crystal & case & method & remark & ¹⁷O quadrupolar coupling constant C_Q [MHz] & electric-field-gradient (EFG) asymmetry η \\
\hline
amorphous InGaZnO4 & O atom (bonded to 1 In and 2 Ga; 2.62 Å from the defect) at interstitial H (charge -1; as H on metal; nearest metals Zn at 1.6 Å, In at 2.1 Å, Zn at 2.8 Å, In at 3.0 Å and Ga at 3.3 Å) & DFT-r2SCAN & such values missed their lab check; a learned potential made the glass; usually not the lowest form at this charge & 6.72 & 0.06 \\